DFT results

When SiMe3Cl adsorbed on Si(111), with one Cl on each top Si atom (coverage 0.87 per nm², intact) is calculated with RPBE-D3//r2SCAN+rVV10 (remark: not checked against measurements), the electronic adsorption energy ΔE_ads, exothermic negative is -0.30 eV. When the etch step (*Ge)(*GeH)2GeH + H2O(g) + H2O(g) → (*GeH)2GeH(OH) + *GeH + H2O(g) (H2O breaking the Ge-Ge back bond, with a second H2O as the proton's relay) on (110) surface of germanium with every outermost atom terminated by a single hydrogen atom (1.36 nm² cell) is calculated with r2SCAN+rVV10, the length of the new germanium–oxygen bond in the reaction product is 1.81 Å and the length of the new germanium–hydrogen bond in the reaction product is 1.54 Å. When a vacancy of O at the 180° domain wall on (100) in polar orthorhombic (Pca21) HfO2 (with the tetragonal pattern kept and the polar layers in register, charge 0, defect at (0.25, 0.75, 0.25) of the non-polar parent's cell, 3-fold O site, one defect per 51 Å² of wall) is calculated with r2SCAN+rVV10 (remark: not checked against measurements; the fixed cell favours places midway through a step), the binding energy of the defect to the domain wall, positive for attraction is 0.116 eV. We ran HSE06 on r2SCAN geometries on a Zn atom (bonded to 5 O; 2.44 Å from the defect) at interstitial H (charge +1; as a hydroxyl; nearest metals Zn at 2.2 Å, Zn at 2.3 Å, Zn at 2.4 Å, In at 2.8 Å and In at 2.9 Å) in a-In–Ga–Zn–O with cation ratio In:Ga:Zn = 5:1:6 (remark: such values missed their lab check; a learned potential made the glass) and found that its ⁶⁷Zn quadrupole coupling constant (C_Q) is 14.0 MHz. When the decomposition of a surface-bound C6 chain to 2 CCC adsorbates on silicon-terminated CoSi2(111) (chain-C6: a chain of bare carbon atoms) is calculated with r2SCAN+rVV10//rev-vdW-DF2 (remark: not checked against measurements; the surface itself rearranges), the reaction energy with each species adsorbed separately is 1.27 eV. We ran optB88-vdW//rev-vdW-DF2 on the reaction of adsorbed Ta(CH3)3Cl2 with adsorbed Al to form adsorbed Ta(CH3)3Cl and adsorbed AlCl on the Al-terminated (110) facet of Al3Ta (remark: this method puts whole depositions too far uphill; an adsorbed state has a lower form, perhaps behind a barrier) and found that its reaction energy with each species adsorbed separately is -1.38 eV. When an O atom (neighbours Zn at 1.96 Å (which has 4 O), Zn at 2.02 Å (5 O), In at 2.13 Å (6 O), In at 2.16 Å (6 O)) in a-In–Ga–Zn–O with cation ratio In:Ga:Zn = 5:1:3 (defect-free, quenched sample 2, 1 eV broadening, energy scale calibrated to ZnO's measured peak) is calculated with r2SCAN with half a core hole (remark: such values missed their lab check; a learned potential made the glass), the O K-edge absorption onset at a cross section of 0.25 Mb is 531.80 eV, the center of gravity of the O K-edge absorption from 528 to 548 eV is 538.74 eV and the O K-edge NEXAFS peak energy (sole peak) is 537.6 eV. When the gas-phase dissociative electron attachment e⁻ + InH3(NMe3) → InH3⁻ + NMe3 is calculated with ωB97M-V//ωB97X-D3(BJ) (remark: not checked against measurements), the thermochemical threshold at 0 K is 0.41 eV. We ran r2SCAN meta-GGA on an O atom (neighbours Ga at 1.87 Å (which has 5 O), In at 2.09 Å (6 O), In at 2.19 Å (4 O), In at 2.40 Å (6 O); 3.54 Å from the defect) at an O vacancy (charge +1; the missing O was bonded to 2 In and 1 Ga; nearest metals In at 2.0 Å, In at 3.0 Å, Ga at 3.1 Å, Ga at 3.2 Å and Ga at 3.3 Å) in amorphous ternary oxide containing indium and gallium in a mole ratio of 1 to 1 (remark: a learned potential made the glass; this form is never the stable one in HSE06) and found that its local s spin magnetization inside the PAW sphere is 0.008 electrons and its n_p↑ − n_p↓ within the atomic PAW sphere is 0.059 electrons. We ran LAK on r2SCAN geometries on an In atom (bonded to 5 O at 2.08 to 2.18 Å) in a-In–Ga–Zn–O with cation ratio In:Ga:Zn = 2:1:1 (defect-free, quenched sample 5) (remark: such values missed their lab check, which had only other elements; a learned potential made the glass) and found that its ¹¹⁵In nuclear quadrupole coupling constant (C_Q) is 157 MHz. We ran r2SCAN on a learned potential's geometries on an additional F atom in a-Ta36Si14N50 (mean over cells) (remark: a learned potential made the glass; too high, as those sites weren't relaxed in DFT) and found that its median energy of its other sites above the most stable is 2.07 eV. When the reaction GaH(g) → GaH* (adsorption of a growth species) on H-covered AlN(000-1) (H on three top atoms in four, 1.00 nm² cell) is calculated with RPBE//r2SCAN+rVV10 (remark: not checked against measurements), the adsorption energy (negative if bound) is -0.80 eV. We ran r2SCAN + Boltzmann transport with a constant mean free path on LaCo2B2 [I4/mmm] (r2SCAN structure) (remark: this method missed its lab check) and found that its weak-field ordinary Hall coefficient at 295 K with the magnetic field along the a axis is 0.587 ×10⁻¹⁰ m³/C, its ordinary weak-field Hall coefficient at 295 K with the field along the c axis (negative for electron-like carriers) is 5.42 ×10⁻¹⁰ m³/C and its direction-averaged initial slope dρ_H/dB of the ordinary Hall resistivity at 295 K (negative if electron-like) is 2.20 ×10⁻¹⁰ m³/C. When a Si DB with three C nearest neighbours near the interface of SiO2/4H-SiC, polar faces (0.8 Å into the 4H-SiC from interface 1, the Si face, (0001), of 4H-SiC against SiO2, total charge 0, reaction: Si-H + H2O → Si-OH + H2) is calculated with r2SCAN+rVV10 (remark: one path at one site in one model; not checked against measurements), the forward energy barrier is 1.89 eV, the reverse barrier is 1.98 eV and the ΔE_rxn is -0.09 eV. When an In atom (neighbours O at 2.08, 2.17, 2.35 and 2.48 Å; nearest metal Ga at 2.97 Å; 1.99 Å from the defect) with the most spin in its sphere at an O vacancy holding one H (charge 0; as H on metal; the missing O was bonded to 1 In, 1 Ga and 1 Zn; nearest metals Ga at 1.8 Å, In at 2.0 Å, Zn at 2.5 Å, Zn at 2.8 Å and Ga at 3.6 Å) in InGaZnO4 (amorphous) is calculated with r2SCAN meta-GGA (remark: a learned potential made the glass; it may ionize in a larger cell; this form is never the stable one in HSE06), the local s spin magnetization inside the PAW sphere is 0.177 electrons, the n_p↑ − n_p↓ within the atomic PAW sphere is 0.071 electrons and the d-orbital spin population in the atom's PAW sphere is 0.007 electrons. When CHCHC adsorbed on Rh(211) precovered with 5.6 O per nm² (1.07 nm² cell) is calculated with optB88-vdW//rev-vdW-DF2 (remark: the same calculation in rev-vdW-DF2 missed its lab check on clean surfaces; the search may have missed a lower arrangement of the layer), the energy of formation from CH4(g) and H2(g) is 3.28 eV and the change in E_ads with respect to the pristine surface (positive = less strongly bound) is 0.79 eV. We ran r2SCAN+rVV10//rev-vdW-DF2 on an adlayer of Cp on Hf/N-terminated HfN(100) (1.54 nm² cell) (remark: not checked against measurements; the program warned about an electronic state) and found that its average formation energy per adsorbate with respect to CH4 and H2 gases, 3.2 adsorbates/nm² is 4.73 eV, its average formation energy per adsorbate with respect to CH4 and H2 gases, 3.9 adsorbates/nm² is 5.03 eV and its average formation energy per adsorbate with respect to CH4 and H2 gases, 4.5 adsorbates/nm² is 5.22 eV. When the gas-phase ion-pair formation e⁻ + SnMe3(NMe2) → SnMe3⁺ + NMe2⁻ + e⁻ is calculated with PBE0-D3(BJ)//ωB97X-D3(BJ) (remark: not checked against measurements), the thermochemical threshold at 0 K is 8.46 eV. We ran PBE0-D3(BJ) on the gas-phase reaction SiH3(CH2SiMe3) → SiH2 + SiMe4 (remark: the same calculation in ωB97M-V missed its lab check) and found that its one-step activation enthalpy at 298 K is 277.7 kJ mol⁻¹ and its single-step entropy of activation, ΔS‡, at 298 K and 1 bar is -1 J/(mol K). When a N–C defect pair (N_O–C_O) in α-quartz SiO2 [P3_221] (charge +1, C1 symmetry) is calculated with r2SCAN meta-GGA, the C–N bond length at the defect is 1.333 Å and the net spin magnetic moment is 0 μB. We ran ωB97M-V//ωB97X-D3(BJ) on gaseous ScH3 (name: scandium trihydride) and found that its cation relaxation energy (E_rearranged − E_neutral geometry) is -2.96 eV and its anion relaxation energy (E_relaxed − E_neutral geometry) is -0.19 eV. We ran rev-vdW-DF2 on r2SCAN+rVV10 geometries on Co (single atom) / free-standing pristine 1L 1T-PtS2 (remark: not checked against measurements) and found that its cross-layer diffusion barrier from the global-minimum site is 2.24 eV. When the Si–O bond-breaking reaction in H3PO4-assisted aqueous hydrolysis of a low-k organosilicate, modeled by the Si(CH3)(OH)2-OSi(OH)3 cluster (3 further explicit waters, etchant at 1 mol/L, direct path with no adduct) is calculated with LC-ωPBE-D3(BJ)/SMD//B3LYP-D4 (remark: this method missed its lab check), the ΔG‡ at 25 °C (maximum rise in G from the reactants or any prior minimum) is 84.2 kJ mol⁻¹ and the lg(k/s⁻¹) per bond from Eyring theory at 25 °C and c(etchant) = 1 mol/L is -2.0. We ran ωB97M-V//PBE0-D3(BJ) on the gas-phase reaction GaMe(OMe)2 → Ga(OMe)2 + Me (remark: not checked against measurements) and found that its DH_298 (bond dissociation enthalpy) is 321.4 kJ mol⁻¹, its Δ_rG (298 K, 1 bar) is 275 kJ mol⁻¹, its Δ_rG (500 K, 1 bar) is 243 kJ mol⁻¹ and its Δ_rG (700 K, 1 bar) is 211 kJ mol⁻¹. We ran PBE0-D3(BJ)//ωB97X-D3(BJ) (ωB97X-V for some structures) on the gas-phase reaction MoOCl4 + Si(NH2)(OSiH3)3 → Mo(NHSi(OSiH3)3)(OH)Cl4 (second reactant: a molecular model of an amino group on oxide; surface modeled: silicon oxynitride) (remark: not checked against measurements) and found that its singlet TS enthalpy relative to isolated reactants (T = 298 K) is 121.1 kJ mol⁻¹. We ran r2SCAN-D4//ωB97X-D3(BJ) on the gas-phase DEA reaction GaH2Cl + e⁻ → GaHCl⁻ + H (remark: not checked against measurements) and found that its thermochemical threshold at 0 K is 1.36 eV. We ran harmonic transition-state theory on optB88-vdW//rev-vdW-DF2 on the reaction CH3OH* + F* → CH3O* + HF* on Mo(110) precovered with 10.7 F per nm² (1.12 nm² cell) (remark: the same calculation in rev-vdW-DF2 missed its lab check on clean surfaces' barriers; an adsorbed state may be short-lived; the layer has a lower arrangement that the search missed) and found that its log10 of the backward rate constant in site⁻¹ s⁻¹ at 300 °C and unit coverages is 10.6. When an In atom (bonded to 5 O and 1 H; to 5 O without the defect; 2.24 Å from the defect) at interstitial H (charge -1; as H on metal; nearest metals In at 1.9 Å, In at 2.2 Å, In at 2.5 Å, In at 3.4 Å and In at 3.6 Å) in a-In–Ga–Zn–O with cation ratio In:Ga:Zn = 10:1:1 is calculated with LAK on r2SCAN geometries (remark: such values missed their lab check, which had only other elements; a learned potential made the glass; usually not the lowest form at this charge; includes a lasting rearrangement of the glass), the ¹¹⁵In nuclear quadrupole coupling constant (C_Q) is 174 MHz. When the CH3NH adsorbate on Ru(0001) is calculated with rev-vdW-DF2, the net charge of the adsorbed species by Bader analysis is -0.29 e, the adsorption-induced work function shift Δφ for a surface area of 1.02 nm² per adsorbate is -0.65 eV and the highest adsorbate normal-mode frequency (harmonic approximation) is 3325 1/cm. When Y5Ru2 [C2/c] (r2SCAN structure, axes b < c < a) is calculated with LAK + Boltzmann transport with a constant mean free path (remark: the same calculation in r2SCAN missed its lab check), the apparent carrier density 1/(e·abs(⟨R_H⟩)) at 295 K is 0.967 ×10²² cm⁻³ and the Hall mobility per nanometre of carrier mean free path (T = 295 K) is 1.94 cm² V⁻¹ s⁻¹. When a free-standing 1.07 nm thick (100) film of Cu [Fm-3m] (6 atomic layers, with 7.8 H atoms/nm² adsorbed in an ordered layer on the top face) is calculated with r2SCAN meta-GGA, the geometry-optimised interlayer separation (layers 1 and 2 from the top) is 1.813 Å, the geometry-optimised interlayer separation (layers 2 and 3 from the top) is 1.789 Å and the geometry-optimised interlayer separation (layers 3 and 4 from the top) is 1.794 Å. When interstitial H in RuTi [Pm-3m] (most stable site, H next to 2 Ru and 2 Ti) is calculated with r2SCAN meta-GGA (remark: rough, from a coarse k-mesh), the Ω_rel is 3.8 Å³.